[r2SCAN+rVV10] UPd₂K₂Se₄ (C2/m, monoclinic), T = 300 K: median speed of heat-carrying phonons along the lowest-κ direction = 1.2 km s⁻¹, median τ of heat-carrying phonons along the direction of lowest κ = 18 ps